Calculated properties

Crystal; Symmetry; Case; Theory; Remark; Result
Al2Ge2O7; C2/c; hole transport; HSE06 with spin–orbit coupling; The holes are so heavy that they may hop rather than move in bands, which the calculation assumes; "Seebeck coefficient at 300 K and a carrier concentration of 1e+18 cm⁻³ 718 μV K⁻¹; Seebeck coefficient at 300 K and a carrier concentration of 1e+19 cm⁻³ 520 μV K⁻¹; Seebeck coefficient at 300 K and a carrier concentration of 1e+20 cm⁻³ 323 μV K⁻¹; Seebeck coefficient at 300 K and a carrier concentration of 1e+21 cm⁻³ 139 μV K⁻¹"
Mg15Si; P-6m2; -; r²SCAN; -; "avg. on-site spring constant k of Mg 53 N/m; avg. on-site spring constant k of Si 25 N/m"
pyrochlore Tm2Mn2O7; -; calculated at 300 K; r2SCAN+U; -; "phonon thermal conductivity (κph) 4.2 W m-1 K-1; lattice thermal conductivity without isotope scattering 4.2 W m-1 K-1; κL at 100 nm grain size 3.0 W m-1 K-1; lattice component of thermal diffusivity 1.5 mm²/s; isochoric heat capacity Cv 2.87 MJ/(m³ K); heat-capacity-weighted anharmonic linewidth-to-frequency ratio in percent 2.6"
MnSeO4; Pnma; at 300 K; r2SCAN+U; -; "lattice thermal conductivity along the a axis within a single 100 nm grain 1.7 W m-1 K-1; grain-interior phonon thermal conductivity parallel to b at 100 nm grain size 1.6 W m-1 K-1; grain-interior phonon thermal conductivity parallel to c at 100 nm grain size 1.3 W m-1 K-1"